α-alumina, Rhᵢ, net spin 2 μB at charge +1 and 1 μB at charge 0 | HSE06 | generalized coordinate change ΔQ, charge states +1/0 5.64 amu^½ Å | peak atomic displacement for the +1/0 charge-state pair 0.47 Å